Within r2SCAN+U, LiCoPO4 in C2/c is found to have a Li rms displacement from equilibrium along a, ⟨u_a²⟩^(1/2), at 298 K of 0.157 Å, a Li rms displacement from equilibrium along b, ⟨u_b²⟩^(1/2), at 298 K of 0.107 Å, an rms displacement of Li along c at 298 K of 0.100 Å, a Co rms displacement from equilibrium along a, ⟨u_a²⟩^(1/2), at 298 K of 0.082 Å, a Co rms displacement from equilibrium along b, ⟨u_b²⟩^(1/2), at 298 K of 0.069 Å and an rms displacement of Co along c at 298 K of 0.068 Å.
Ag5MgSbO6 in P-31c was studied in r2SCAN, where its rms displacement of O along c at 298 K equals 0.085 Å and its rms vibrational amplitude of oxygen in a direction perpendicular to c at 298 K equals 0.092 Å.
UB2O6 in C2/c was studied in r2SCAN+rVV10, where its O rms displacement from equilibrium along a, ⟨u_a²⟩^(1/2), at 298 K equals 0.101 Å, its O rms displacement from equilibrium along b, ⟨u_b²⟩^(1/2), at 298 K equals 0.099 Å and its rms displacement of O along c at 298 K equals 0.134 Å.
Ni5O6 in C2/m was studied in r2SCAN+U, where its Ni rms displacement from equilibrium along a, ⟨u_a²⟩^(1/2), at 298 K equals 0.063 Å, its Ni rms displacement from equilibrium along b, ⟨u_b²⟩^(1/2), at 298 K equals 0.060 Å, its rms displacement of Ni along c at 298 K equals 0.063 Å, its O rms displacement from equilibrium along a, ⟨u_a²⟩^(1/2), at 298 K equals 0.072 Å, its O rms displacement from equilibrium along b, ⟨u_b²⟩^(1/2), at 298 K equals 0.068 Å and its rms displacement of O along c at 298 K equals 0.072 Å.
Within r2SCAN, SrNiIn4 in Cmcm is found to have an In rms displacement from equilibrium along a, ⟨u_a²⟩^(1/2), at 298 K of 0.107 Å, an In rms displacement from equilibrium along b, ⟨u_b²⟩^(1/2), at 298 K of 0.106 Å and an rms displacement of In along c at 298 K of 0.114 Å.
Hf3GeO8 in I-42m was studied in r2SCAN, where its rms displacement of Hf along c at 298 K equals 0.064 Å, its rms vibrational amplitude of hafnium in a direction perpendicular to c at 298 K equals 0.061 Å, its rms displacement of Ge along c at 298 K equals 0.063 Å, its rms vibrational amplitude of germanium in a direction perpendicular to c at 298 K equals 0.058 Å, its rms displacement of O along c at 298 K equals 0.075 Å and its rms vibrational amplitude of oxygen in a direction perpendicular to c at 298 K equals 0.079 Å.
Mg6Sn2Si in Immm was studied in r2SCAN, where its Mg rms displacement from equilibrium along a, ⟨u_a²⟩^(1/2), at 298 K equals 0.108 Å, its Mg rms displacement from equilibrium along b, ⟨u_b²⟩^(1/2), at 298 K equals 0.107 Å, its rms displacement of Mg along c at 298 K equals 0.108 Å, its Sn rms displacement from equilibrium along a, ⟨u_a²⟩^(1/2), at 298 K equals 0.091 Å, its Sn rms displacement from equilibrium along b, ⟨u_b²⟩^(1/2), at 298 K equals 0.088 Å and its rms displacement of Sn along c at 298 K equals 0.090 Å.
Within r2SCAN+U, La4FeGa3O12 in P-1 is found to have a Ga rms displacement from equilibrium along a, ⟨u_a²⟩^(1/2), at 298 K of 0.059 Å, a Ga rms displacement from equilibrium along b, ⟨u_b²⟩^(1/2), at 298 K of 0.059 Å, an rms displacement of Ga along c at 298 K of 0.059 Å, an O rms displacement from equilibrium along a, ⟨u_a²⟩^(1/2), at 298 K of 0.080 Å, an O rms displacement from equilibrium along b, ⟨u_b²⟩^(1/2), at 298 K of 0.085 Å and an rms displacement of O along c at 298 K of 0.081 Å.
Within r2SCAN, LiGe2N3 in Cmc21 is found to have a Li rms displacement from equilibrium along a, ⟨u_a²⟩^(1/2), at 298 K of 0.100 Å, a Li rms displacement from equilibrium along b, ⟨u_b²⟩^(1/2), at 298 K of 0.094 Å, an rms displacement of Li along c at 298 K of 0.104 Å, a Ge rms displacement from equilibrium along a, ⟨u_a²⟩^(1/2), at 298 K of 0.056 Å, a Ge rms displacement from equilibrium along b, ⟨u_b²⟩^(1/2), at 298 K of 0.056 Å and an rms displacement of Ge along c at 298 K of 0.055 Å.
MgZrWO6 in P42nm was studied in r2SCAN, where its rms displacement of O along c at 298 K equals 0.072 Å and its rms vibrational amplitude of oxygen in a direction perpendicular to c at 298 K equals 0.079 Å.
KBeF3 in P212121 was studied in r2SCAN, where its F rms displacement from equilibrium along a, ⟨u_a²⟩^(1/2), at 298 K equals 0.137 Å, its F rms displacement from equilibrium along b, ⟨u_b²⟩^(1/2), at 298 K equals 0.165 Å and its rms displacement of F along c at 298 K equals 0.182 Å.
Within r2SCAN, Li2ZnGeO4 in Pc is found to have a Ge rms displacement from equilibrium along a, ⟨u_a²⟩^(1/2), at 298 K of 0.073 Å, a Ge rms displacement from equilibrium along b, ⟨u_b²⟩^(1/2), at 298 K of 0.068 Å, an rms displacement of Ge along c at 298 K of 0.073 Å, an O rms displacement from equilibrium along a, ⟨u_a²⟩^(1/2), at 298 K of 0.086 Å, an O rms displacement from equilibrium along b, ⟨u_b²⟩^(1/2), at 298 K of 0.083 Å and an rms displacement of O along c at 298 K of 0.086 Å.
SrP in P-62m was studied in r2SCAN+rVV10, where its rms displacement of Sr along c at 298 K equals 0.093 Å, its rms vibrational amplitude of strontium in a direction perpendicular to c at 298 K equals 0.093 Å, its rms displacement of P along c at 298 K equals 0.090 Å and its rms vibrational amplitude of phosphorus in a direction perpendicular to c at 298 K equals 0.098 Å.
BaPdSn3 in I4mm was studied in r2SCAN, where its rms displacement of Ba along c at 298 K equals 0.107 Å, its rms vibrational amplitude of barium in a direction perpendicular to c at 298 K equals 0.106 Å, its rms displacement of Pd along c at 298 K equals 0.094 Å, its rms vibrational amplitude of palladium in a direction perpendicular to c at 298 K equals 0.099 Å, its rms displacement of Sn along c at 298 K equals 0.098 Å and its rms vibrational amplitude of tin in a direction perpendicular to c at 298 K equals 0.102 Å.
BaGd2ZnO5 in Pnma was studied in r2SCAN, where its Ba rms displacement from equilibrium along a, ⟨u_a²⟩^(1/2), at 298 K equals 0.090 Å, its Ba rms displacement from equilibrium along b, ⟨u_b²⟩^(1/2), at 298 K equals 0.088 Å, its rms displacement of Ba along c at 298 K equals 0.098 Å, its Gd rms displacement from equilibrium along a, ⟨u_a²⟩^(1/2), at 298 K equals 0.062 Å, its Gd rms displacement from equilibrium along b, ⟨u_b²⟩^(1/2), at 298 K equals 0.065 Å and its rms displacement of Gd along c at 298 K equals 0.065 Å.
Within r2SCAN+U, Mn2Al4Si5O18 in Cccm is found to have a Si rms displacement from equilibrium along a, ⟨u_a²⟩^(1/2), at 298 K of 0.066 Å, a Si rms displacement from equilibrium along b, ⟨u_b²⟩^(1/2), at 298 K of 0.066 Å, an rms displacement of Si along c at 298 K of 0.070 Å, an O rms displacement from equilibrium along a, ⟨u_a²⟩^(1/2), at 298 K of 0.093 Å, an O rms displacement from equilibrium along b, ⟨u_b²⟩^(1/2), at 298 K of 0.092 Å and an rms displacement of O along c at 298 K of 0.101 Å.